We ran HSE06 on r²SCAN geometries on an O atom (bonded to 3 In and 1 Ga; 2.61 Å from the defect) at interstitial H (charge -1; as a hydroxyl; nearest metals Ga at 2.2 Å, In at 2.6 Å, In at 2.6 Å, Zn at 2.9 Å and In at 3.4 Å) in a-InGaZnO4 obtained at a quenching rate of 270 K ps⁻¹ (remark: such values missed their lab check; a learned potential made the glass; it may ionize in a larger cell; metals trap two of the electrons, and in HSE06 such forms are almost never as stable as charge +1) and found that its quadrupole coupling C_Q of ¹⁷O is -1.81 MHz.